Computed values

GGA-PBE gives tetragonal TiVO$_{4}$ [I$\bar{4}$m2, #119] (+2.25% shear strain between [110] and [001]) a near-Fermi-level density of states (DOS, window half-width ≈ 0.2 eV) of 0.547 states/eV per atom, a spin polarisation in the vicinity of the Fermi level of 95.38 %, a highest spin magnetic moment among all atomic sites of 0.788 Bohr magnetons, an energy relative to the unstrained structure of 0.921 meV/atom and a shear stress τ of 1.197 GPa. PBE0@PBE predicts that monoclinic MgAl$_{4}$SnN$_{6}$ [Cm, #8] has a calculated energy gap of 4.4 eV. PET-MAD-S 1.6 (machine-learned potential) gives trigonal TaNbCN [P3m1, #156] (remark: without LO-TO splitting) a highest optical phonon frequency at Γ of 703 cm⁻¹. LDA gives tetragonal Mg$_{4}$P$_{2}$Se [P4/mmm, #123] a unit-cell edge length a of 5.275 angstrom, a unit-cell edge length c of 5.181 angstrom, a density of 2.743 g/cc and an average nearest-neighbor distance of 2.597 angstrom. HSE06 predicts that monoclinic ordered Zr$_{0.25}$Ti$_{0.75}$O$_{2}$ [P2/m, #10] (-3% biaxial strain in the (010) plane) has a calculated E$_{g}$ (direct) of 3.727 eV. LDA predicts that trigonal ordered Sn$_{0.5}$Ge$_{0.25}$Si$_{0.25}$ [P3m1, #156] (+1% uniaxial strain along [0001]) has an average volume per atom of 28 Å^3/atom. GFN1-xTB (tight binding) gives Ge3C [P-4m2] (-2% uniaxial strain along [100]) an average volume per atom of 18 Å^3/atom. rigid-ion Morse (force field) gives orthorhombic ordered Ge$_{0.25}$Si$_{0.75}$O$_{2}$ [Pmmm, #47] (-1.5% uniaxial strain along [001], other dimensions held) an energy relative to the unstrained structure of 3.257 meV/atom and a stress along the uniaxial loading direction (positive for tension) of -8.291 GPa. AM05 predicts that tetragonal Ba$_{2}$TiSnO$_{6}$ [P4/mmm, #123] has an average volume per atom of 13 Å^3/atom. r²SCAN predicts that orthorhombic Fe$_{3}$CoB$_{2}$ [Fmm2, #42] (+2.4% uniaxial strain along [010]) has a total magnetic moment per atom of 1.4 μB per atom. MACE-MPA-0 (machine-learned potential) gives rhombohedral ordered Ga$_{1.5}$In$_{0.5}$O$_{3}$ [R3, #146] an average volume per atom of 11 Å^3/atom. LDA predicts that rhombohedral In$_{3}$GaSbP$_{3}$ [R3m, #160] has a unit-cell edge length a of 8.300 angstrom, a unit-cell edge length c of 10.24 angstrom, a density of 5.131 g/cc, an average nearest-neighbor distance of 2.471 angstrom, a shortest bond length from Sb to its first coordination sphere of 2.575 angstrom and a longest Sb bond length in the first coordination shell of 2.705 angstrom. SevenNet-0 (machine-learned potential) gives rhombohedral PdIn$_{2}$ [R3m, #160] an average volume per atom of 21 Å^3/atom. GGA-PBE predicts that trigonal La$_{3}$YO$_{6}$ [P3m1, #156] (remark: doubtful) has a directionally averaged hole effective mass (harmonic mean) of 2.554 m0. GGA-PBEsol gives monoclinic ordered Ge$_{2.5}$Si$_{0.5}$N$_{4}$ [Pm, #6] a unit-cell edge length a of 7.973 angstrom, a length of lattice vector b of 3.054 angstrom, a unit-cell edge length c of 7.989 angstrom, a density of 4.955 g/cc, an average nearest-neighbor distance of 1.807 angstrom and a conventional-cell β of 119.9 degrees. In experiments on ZnTe (F-43m), the shear modulus is 23 GPa (polycrystal, 298 K) and the Young's modulus is 61.1 GPa. GGA-PBEsol gives wurtzite zinc telluride a G$_{VRH}$ of 23.71 GPa, a Young's modulus (Voigt–Reuss–Hill average) of 61.49 GPa, a C$_{11}$ of 84.47 GPa, a C$_{12}$ of 37.57 GPa and a C$_{13}$ of 27.37 GPa. MACE-MPA-0 (machine-learned potential) gives monoclinic HfZrGe$_{2}$S$_{8}$ [P2, #3] an average volume per atom of 28 Å^3/atom. PET-OMat-S (machine-learned potential) predicts that tetragonal RhCoPtAl$_{3}$ [P4mm, #99] has a G$_{VRH}$ of 57.25 GPa, a Young's modulus (Voigt–Reuss–Hill average) of 155.1 GPa, a C$_{11}$ of 203.1 GPa, a C$_{12}$ of 160.1 GPa, a C$_{13}$ of 163.7 GPa and a C$_{33}$ of 225.9 GPa. SevenNet-l3i5 (machine-learned potential) predicts that orthorhombic CuPbAlAs$_{2}$ [Pmmm, #47] (remark: without LO-TO splitting) has a highest optical phonon frequency at Γ of 262 cm⁻¹. r²SCAN gives orthorhombic CTi$_{2}$O$_{6}$ [C222, #21] a calculated energy gap of 3.5 eV. PBEsol+D3(BJ) gives rhombohedral Rb$_{3}$Au$_{3}$Sb$_{2}$ [R$\bar{3}$m, #166] an electron effective mass of 0.14 m0. GGA-PBE predicts that tetragonal RuNiAl$_{2}$ [P4/mmm, #123] has an average volume per atom of 13 Å^3/atom. GGA-PBEsol gives ErVC2 [R-3m] an average volume per atom of 11 Å^3/atom. HSE06@PBE predicts that rhombohedral YGaN$_{2}$ [R$\bar{3}$m, #166] has a calculated energy gap of 2.7 eV. GGA-PBE gives Zr2GeSiO8 [R3m] (at 1.5 GPa) a unit-cell edge length a of 5.919 angstrom, a unit-cell edge length c of 29.11 angstrom, a density of 2.319 g/cc, an average nearest-neighbor distance of 1.727 angstrom, a shortest bond length from Si to its first coordination sphere of 1.629 angstrom and a longest Si bond length in the first coordination shell of 1.636 angstrom. rVV10+SOC gives trigonal In$_{2}$Al$_{4}$N$_{3}$Sb$_{3}$ [P3m1, #156] a near-Fermi-level density of states (DOS, window half-width ≈ 0.4 eV) of 0.293 states/eV per atom. LDA predicts that a sheet of W3S5Te (remark: doubtful) has a VBM depth below vacuum of 5.1 eV. HSE06@PBE predicts that LaGe2TaO8 [I-4m2] has a calculated energy gap of 4.8 eV. SevenNet-l3i5 (machine-learned potential) predicts that monoclinic CoAuBi$_{4}$ [C2/m, #12] (remark: doubtful: it includes the strain energy of another functional's geometry) has a formation energy of 0.1 eV/atom. GGA-PBE predicts that cubic BaSrMgReO$_{6}$ [F$\bar{4}$3m, #216] has a formation energy of -2.4 eV/atom. r²SCAN gives rhombohedral Zr$_{2}$W$_{2}$C$_{3}$ [R3m, #160] (-0.5% biaxial strain in the (0001) plane) a unit-cell edge length a of 3.150 angstrom, a unit-cell edge length c of 30.81 angstrom, a density of 11.03 g/cc, an average nearest-neighbor distance of 2.191 angstrom, a shortest bond length from W to its first coordination sphere of 2.106 angstrom and a longest W bond length in the first coordination shell of 2.135 angstrom. GGA-PBE gives Ga2AlPAs2 [I-4m2] a unit-cell edge length a of 4.005 angstrom, a unit-cell edge length c of 16.99 angstrom, a density of 4.233 g/cc and an average nearest-neighbor distance of 2.440 angstrom.